Simulation summary

## CHF$_3$ adsorption complex on fully NH-terminated TiN(111), the NH sitting in the following N layer positions, adsorbed as the whole molecule, 1.08 per square nanometre
r2SCAN+rVV10 results
remark: not checked against measurements; an idealized termination
ΔE$_{ads}$ (negative means binding): -0.32 eV